Calculated properties

DFT-PBEsol run on tetragonal SnPd₅P (P4/mmm), r2SCAN structure finished: Sharvin conductance per unit area through the (001) plane = 0.530 ×10¹⁵ S/m², Sharvin conductance per unit area through the (100) plane = 0.464 ×10¹⁵ S/m², Sharvin conductance per unit area through the (110) plane = 0.523 ×10¹⁵ S/m², Sharvin conductance per unit area through the (101) plane = 0.496 ×10¹⁵ S/m², Sharvin conductance per unit area through the (111) plane = 0.511 ×10¹⁵ S/m²
LAK run on hexagonal PtLuP (P-6m2), r2SCAN structure (remark: the lattice has imaginary phonons at 295 K in one or more functionals) finished: Sharvin conductance per unit area through the (0001) plane = 0.446 ×10¹⁵ S/m², Sharvin conductance per unit area through the (10-10) plane = 0.396 ×10¹⁵ S/m², Sharvin conductance per unit area through the (11-20) plane = 0.395 ×10¹⁵ S/m², Sharvin conductance per unit area through the (10-11) plane = 0.469 ×10¹⁵ S/m²
r2SCAN + spin-orbit coupling run on tetragonal ZnPt₅As (P4/mmm), r2SCAN structure finished: Sharvin conductance per unit area through the (001) plane = 0.410 ×10¹⁵ S/m², Sharvin conductance per unit area through the (100) plane = 0.443 ×10¹⁵ S/m², Sharvin conductance per unit area through the (110) plane = 0.456 ×10¹⁵ S/m², Sharvin conductance per unit area through the (101) plane = 0.450 ×10¹⁵ S/m², Sharvin conductance per unit area through the (111) plane = 0.458 ×10¹⁵ S/m²
DFT-PBEsol run on cubic Pb₃Lu (Pm-3m), r2SCAN structure finished: Sharvin conductance per unit area through the (001) plane = 0.758 ×10¹⁵ S/m², Sharvin conductance per unit area through the (110) plane = 0.740 ×10¹⁵ S/m², Sharvin conductance per unit area through the (111) plane = 0.733 ×10¹⁵ S/m²
DFT (r2SCAN) run on CrB-type nickel monoboride, r2SCAN structure, axes a < c < b finished: Sharvin conductance per unit area through the (001) plane = 0.848 ×10¹⁵ S/m², Sharvin conductance per unit area through the (100) plane = 0.583 ×10¹⁵ S/m², Sharvin conductance per unit area through the (010) plane = 0.704 ×10¹⁵ S/m², Sharvin conductance per unit area through the (110) plane = 0.604 ×10¹⁵ S/m², Sharvin conductance per unit area through the (101) plane = 0.680 ×10¹⁵ S/m², Sharvin conductance per unit area through the (011) plane = 0.797 ×10¹⁵ S/m²
DFT (r2SCAN) run on tetragonal PtSrGe₃ (I4mm), r2SCAN structure finished: Sharvin conductance per unit area through the (001) plane = 0.364 ×10¹⁵ S/m², Sharvin conductance per unit area through the (100) plane = 0.446 ×10¹⁵ S/m², Sharvin conductance per unit area through the (110) plane = 0.441 ×10¹⁵ S/m², Sharvin conductance per unit area through the (101) plane = 0.441 ×10¹⁵ S/m², Sharvin conductance per unit area through the (111) plane = 0.438 ×10¹⁵ S/m²
r2SCAN + spin-orbit coupling run on orthorhombic BiZr (Cmcm), r2SCAN structure, axes a < b < c finished: Sharvin conductance per unit area through the (001) plane = 0.185 ×10¹⁵ S/m², Sharvin conductance per unit area through the (100) plane = 0.236 ×10¹⁵ S/m², Sharvin conductance per unit area through the (010) plane = 0.180 ×10¹⁵ S/m², Sharvin conductance per unit area through the (110) plane = 0.228 ×10¹⁵ S/m², Sharvin conductance per unit area through the (101) plane = 0.232 ×10¹⁵ S/m², Sharvin conductance per unit area through the (011) plane = 0.176 ×10¹⁵ S/m²
DFT-PBEsol run on orthorhombic NiZrH₃ (Cmcm), r2SCAN structure, axes a < c < b finished: Sharvin conductance per unit area through the (001) plane = 0.508 ×10¹⁵ S/m², Sharvin conductance per unit area through the (100) plane = 0.552 ×10¹⁵ S/m², Sharvin conductance per unit area through the (010) plane = 0.473 ×10¹⁵ S/m², Sharvin conductance per unit area through the (110) plane = 0.557 ×10¹⁵ S/m², Sharvin conductance per unit area through the (101) plane = 0.573 ×10¹⁵ S/m², Sharvin conductance per unit area through the (011) plane = 0.499 ×10¹⁵ S/m²
DFT (r2SCAN) run on α-ThSi2-type lanthanum disilicide, r2SCAN structure finished: Sharvin conductance per unit area through the (001) plane = 0.498 ×10¹⁵ S/m², Sharvin conductance per unit area through the (100) plane = 0.533 ×10¹⁵ S/m², Sharvin conductance per unit area through the (110) plane = 0.539 ×10¹⁵ S/m², Sharvin conductance per unit area through the (101) plane = 0.522 ×10¹⁵ S/m², Sharvin conductance per unit area through the (111) plane = 0.538 ×10¹⁵ S/m²
DFT-PBEsol run on hexagonal Hg₃Li (P6₃/mmc), r2SCAN structure finished: Sharvin conductance per unit area through the (0001) plane = 0.649 ×10¹⁵ S/m², Sharvin conductance per unit area through the (10-10) plane = 0.512 ×10¹⁵ S/m², Sharvin conductance per unit area through the (11-20) plane = 0.529 ×10¹⁵ S/m², Sharvin conductance per unit area through the (10-11) plane = 0.620 ×10¹⁵ S/m²
hybrid DFT (HSE06) run on β-palladium hydride, r2SCAN structure (remark: the lattice has imaginary phonons at 295 K in one or more functionals) finished: Sharvin conductance per unit area through the (001) plane = 0.830 ×10¹⁵ S/m², Sharvin conductance per unit area through the (110) plane = 0.842 ×10¹⁵ S/m², Sharvin conductance per unit area through the (111) plane = 0.825 ×10¹⁵ S/m²
DFT (r2SCAN) run on La3Al11 (Immm), r2SCAN structure, axes a < b < c finished: Sharvin conductance per unit area through the (001) plane = 0.294 ×10¹⁵ S/m², Sharvin conductance per unit area through the (100) plane = 0.283 ×10¹⁵ S/m², Sharvin conductance per unit area through the (010) plane = 0.295 ×10¹⁵ S/m², Sharvin conductance per unit area through the (110) plane = 0.287 ×10¹⁵ S/m², Sharvin conductance per unit area through the (101) plane = 0.284 ×10¹⁵ S/m², Sharvin conductance per unit area through the (011) plane = 0.301 ×10¹⁵ S/m²